| Compound | Space group | System | Method | Remark | Substitution energy [eV] |
|---|---|---|---|---|---|
| Sr2MnPt7P3 | F222 | B substituting for P (4-fold site), 1 in 6 | MACE-MPA-0 (machine-learned potential) | - | 1.94 |
| thortveitite-type scandium pyrogermanate | C2/m, #12 | C_{Ge}, 1 in 6 | optB88-vdW | doubtful: it includes the strain energy of another functional's geometry | 2.53 |
| Rb2ZnTe2 | Ibam, #72 | P_{Te}, 1 in 12 | DFT-r2SCAN | - | 2.14 |
| InGa5AlSb7 | Cm, #8 | Se_{Sb} (site 4 of 7), 1 in 21 | DFT (LDA) | doubtful: it includes the strain energy of another functional's geometry | -0.07 |
| Li2InAlSe4 | I-42m, #121 | Ge_{In}, 1 in 4 | DFT-PBEsol | - | 1.31 |
| Mg2YSi2 | P2/m, #10 | Sb_{Si}, 1 in 12 | PET-MAD-S 1.6 (machine-learned potential) | - | 0.29 |
| In2AsSb | P4/nmm | Si substituting for As, 1 in 8 | DFT-PBEsol | doubtful | 0.73 |
| TiSn2S2Se4 | P-3m1, #164 | Sc_{Ti}, 1 in 4 | HSE06+D3(BJ) | doubtful: it includes the strain energy of another functional's geometry | -0.71 |
| 2H-WSe2 | P63/mmc | Cr substituting for W, 1 in 8 | rVV10 | - | 0.34 |
| Sb6Se4Te5 | C2/m, #12 | Br_{Se} (3-fold site), 1 in 12 | mBEEF | doubtful: it includes the strain energy of another functional's geometry | -0.28 |
| Cu2HgSnTe4 | I-42m | Cd substituting for Cu, 1 in 8 | mBEEF | doubtful: it includes the strain energy of another functional's geometry | -0.20 |
| CaNi2Zn3 | P6/mmm, #191 | Fe_{Ni}, 1 in 12 | DFT-HSE06 | doubtful | 1.15 |
| BeAg2SnTe4 | I-42m | Hg substituting for Ag, 1 in 8 | DFT-r2SCAN | - | 0.14 |
| InGaN2 | Pm | Pb substituting for In (site 2 of 3), 1 in 6 | DFT-PBEsol | - | 2.05 |
| La2InGe2 | P4/mbm, #127 | Pb_{In}, 1 in 6 | DFT-HSE06 | doubtful: it includes the strain energy of another functional's geometry | 0.05 |
| Cs2SrCdAs2 | P-4m2, #115 | Rb_{Cs}, 1 in 8 | DFT-PBEsol | - | 0.11 |
| In3NP2 | I-4m2, #119 | Ga_{In} (next to 2 N and 2 P), 1 in 15 | TM | doubtful: it includes the strain energy of another functional's geometry | -0.38 |
| Ta2WMoN4 | P3m1 | P substituting for N (next to 6 Ta), 1 in 16 | DFT-PBEsol | - | 3.32 |
| zirconium monosulfide (ZrS) | P4/nmm, #129 | Sc_{Zr}, 1 in 16 | r²SCAN+SOC | - | -0.77 |
| Sc3GaN4 | C2/m, #12 | Sn_{Ga}, 1 in 4 | BLYP | doubtful: it includes the strain energy of another functional's geometry | 1.49 |
| V5W2Cr | I4/mmm, #139 | Mo_{Cr}, 1 in 4 | DFT-PBEsol | - | -0.21 |
| CeIrIn5 | P4/mmm, #123 | Ga_{In} (12-fold site), 1 in 20 | DFT-HSE06 | doubtful: it includes the strain energy of another functional's geometry | 0.12 |
| SnFBr | P21/m, #11 | O_{F}, 1 in 12 | DFT-r2SCAN | doubtful: it includes the strain energy of another functional's geometry | 2.24 |
| magnesium sesquicarbide (Mg2C3) | P21/c, #14 | Cl_{C} (2-fold site), 1 in 18 | DFT-r2SCAN | - | 5.03 |